Simulation summary

SrCrCmZrO6 (R3m, rhombohedral); r2SCAN+U; total magnetization 0.00 μB per formula unit
CrCm2N4 (Pnma, orthorhombic); r2SCAN; total magnetization 0.00 μB per formula unit
Cm3ReN6 (Cmc2_1, orthorhombic); r2SCAN; total magnetization 19 μB per formula unit; saturation magnetic polarisation Js 1.48 T; spin polarization at EF 100 %
FrLiCmO3 (Cmcm, orthorhombic); r2SCAN; total magnetization 6 μB per formula unit; saturation magnetic polarisation Js 0.66 T; spin polarization at EF 100 %